Relaxed structures from a DFT study of these cases:
- bulk wurtzite AlN; stress-free
- bulk fcc Ag; stress-free
- a shorted capacitor of wurtzite AlN (0001) between Ag(001) electrodes; 8 cation planes thick, fcc Ag strained to fit the film, abrupt single-domain model

They can include metastable forms, forms that only their symmetry keeps from distorting, and reference structures, such as a clean host or a free molecule. Many lattices were held, and may come from another functional. Learned potentials proposed many of the starting structures, and made any amorphous part.

A periodic stack of film and electrode (40 Ag, 56 Al and 56 N atoms), relaxed in r2SCAN+rVV10 with its third lattice vector free:
152
Lattice="0 5.3705 0 -10.8524 2.6853 0 -1.0726 -0.2728 31.5855" pbc="T T T"
N -6.425 5.509 1.84
N -0.22 0.136 1.877
N -7.963 2.823 1.859
N -4.871 2.833 1.853
N -1.773 2.83 1.86
N -9.521 5.514 1.851
N -3.324 5.51 1.866
Al -1.772 1.039 2.419
Al -9.519 3.721 2.414
Al -6.418 3.723 2.422
Al -3.32 3.722 2.424
Al -0.221 3.717 2.425
Al -7.972 6.403 2.417
Al -4.875 6.409 2.41
N -1.772 1.037 4.333
N -9.52 3.721 4.328
N -6.42 3.724 4.331
N -3.322 3.721 4.335
N -0.219 3.718 4.335
N -7.971 6.406 4.328
N -4.875 6.408 4.325
Al -0.219 0.141 4.892
Al -7.972 2.826 4.894
Al -4.871 2.826 4.896
Al -1.77 2.826 4.897
Al -9.521 5.51 4.896
Al -6.421 5.513 4.897
Al -3.323 5.513 4.892
N -11.073 2.827 6.803
N -7.973 2.827 6.804
N -4.873 2.827 6.806
N -1.772 2.828 6.807
N -9.522 5.512 6.805
N -6.422 5.513 6.806
N -3.323 5.514 6.804
Al -1.771 1.037 7.367
Al -9.524 3.722 7.368
Al -6.423 3.722 7.368
Al -3.322 3.724 7.368
Al -11.073 6.408 7.367
Al -7.974 6.408 7.369
Al -4.872 6.408 7.369
N -1.771 1.037 9.277
N -9.525 3.723 9.277
N -6.424 3.723 9.278
N -3.322 3.724 9.278
N -11.074 6.409 9.277
N -7.974 6.409 9.278
N -4.873 6.41 9.279
Al -11.074 2.827 9.842
Al -7.976 2.828 9.841
Al -4.873 2.83 9.841
Al -1.771 2.828 9.84
Al -9.524 5.513 9.842
Al -6.424 5.514 9.84
Al -3.322 5.514 9.84
N -6.426 5.514 11.749
N -11.075 2.828 11.752
N -7.977 2.829 11.751
N -4.874 2.831 11.752
N -1.772 2.829 11.751
N -9.526 5.512 11.751
N -3.322 5.516 11.75
Al -4.875 1.039 12.309
Al -1.771 1.039 12.315
Al -9.526 3.724 12.32
Al -6.427 3.725 12.314
Al -3.321 3.726 12.312
Al -11.074 6.409 12.318
Al -7.977 6.409 12.314
N -4.875 1.038 14.218
N -1.77 1.041 14.228
N -9.526 3.724 14.234
N -6.427 3.724 14.226
N -3.32 3.728 14.227
N -11.071 6.411 14.23
N -7.978 6.407 14.223
Al -11.075 2.828 14.802
Al -7.977 2.822 14.793
Al -4.874 2.828 14.776
Al -1.767 2.832 14.79
Al -9.524 5.514 14.803
Al -6.428 5.517 14.788
Al -3.324 5.522 14.787
N -11.075 2.83 16.72
N -7.97 2.815 16.706
N -4.868 2.824 16.688
N -1.765 2.836 16.709
N -9.519 5.513 16.723
N -6.423 5.512 16.701
N -3.323 5.526 16.703
Al -4.883 1.042 17.313
Al -1.778 1.046 17.315
Al -9.515 3.711 17.311
Al -6.416 3.715 17.278
Al -3.323 3.737 17.278
Al -11.067 6.417 17.347
Al -7.967 6.4 17.354
Ag -1.878 2.978 19.594
Ag -4.605 3.678 19.642
Ag -6.407 1.559 19.724
Ag -9.114 2.21 19.747
Ag -7.322 4.399 19.686
Ag -10.024 5.04 19.655
Ag -0.969 0.149 19.78
Ag -3.687 0.843 19.759
Ag -2.052 1.598 22.004
Ag -4.775 2.258 22.015
Ag -7.479 2.948 22.037
Ag -10.183 3.625 22.032
Ag -2.839 4.339 22.051
Ag -5.553 5.013 22.086
Ag -8.264 5.707 22.111
Ag -10.976 6.373 22.078
Ag -1.013 0.148 24.188
Ag -3.72 0.795 24.177
Ag -6.435 1.472 24.199
Ag -9.15 2.169 24.21
Ag -1.735 2.894 24.446
Ag -4.449 3.545 24.454
Ag -7.159 4.223 24.488
Ag -9.872 4.916 24.48
Ag -2.636 4.733 26.472
Ag -5.342 5.382 26.467
Ag -8.055 6.113 26.485
Ag -10.776 6.805 26.478
Ag -3.388 2.094 26.708
Ag -6.085 2.744 26.737
Ag -11.529 4.167 26.721
Ag -8.803 3.469 26.751
Ag -1.513 3.352 28.778
Ag -4.269 3.859 28.778
Ag -6.993 4.586 28.753
Ag -9.652 5.436 28.773
Ag -2.41 0.702 28.907
Ag -10.506 2.823 28.933
Ag -5.107 1.238 28.957
Ag -7.757 2.013 29.025
N -2.843 0.765 31.048
N -10.597 3.441 31.038
N -7.492 3.444 30.951
N -1.298 3.45 30.995
N -4.392 3.455 30.984
N -9.047 6.136 30.958
N -5.943 6.142 31.006
Al -9.046 2.559 31.537
Al -5.938 2.573 31.521
Al -2.847 2.561 31.519
Al -10.607 5.238 31.513
Al -7.502 5.235 31.507
Al -4.391 5.233 31.538
Al -1.295 -0.141 31.55
